{"compound": "Cd₃ZnSe₄", "space_group": "P4̄3m", "method": "HSE06", "net moment [μB per atom]": 0.00}
{"compound": "Li₄WO₅", "space_group": "I4", "method": "r²SCAN", "net moment [μB per atom]": 0.00}
{"compound": "Mg₂GaPN₄", "space_group": "Pmn2₁", "method": "r²SCAN", "net moment [μB per atom]": 0.00}
{"compound": "In₂TeO₆", "space_group": "P321", "method": "HSE06", "net moment [μB per atom]": 0.00}